Compound	Symmetry	Theory	Remark	Magnetic moment per atom [Bohr magnetons per atom]
Ba6Mn5Cr2O42P11	P1	r2SCAN+U	the magnetic order is undecided	0.0
InMg14Ag4SbTe20	I-4	r2SCAN+rVV10	-	0.0
Ni16GdBa14KO32	Pm	r2SCAN+U	the magnetic order is undecided	0.1
AgY2KTe4	Cmcm	r2SCAN+rVV10	-	0.0
IrSiP	Pmn21	r2SCAN	-	0.0
Bi6UO12	R-3	r2SCAN	-	0.0
La2Ti2Si2O11	C2/m	r2SCAN	-	0.0
Ta48Ge15Se	P1	r2SCAN	-	0.0
TaSbO4	Pbcn	r2SCAN	-	0.0
Ni4B3	P21/c	r2SCAN	-	0.0
Bi4Zn3CoHf10Cs	P4mm	r2SCAN	-	0.0
BaMoO2F4	P1	r2SCAN	-	0.0